Within DFT-PBEsol, B1 barium selenide (+2.4% strain applied along the [111] axis) is found to have an average electron effective mass of 0.40 m_0.
L12 Cu3Al in Pm-3m was studied in DFT-PBEsol, where its V/N equals 12 Å^3/atom.
Within DFT-PBE, tetragonal InAuSb2 in P-4m2, No. 115 is found to have a V/N of 34 Å^3/atom.
trigonal InAlSb2 in P3m1, No. 156 was studied in CHGNet 0.3.0 (machine-learned potential), where its incompressibility equals 30 GPa.